Q: What does r2SCAN+D3(BJ) give for PS2 (No. 4)?
A: The mean bond length between the P site and its 3 nearest neighbours is 2.140 angstrom.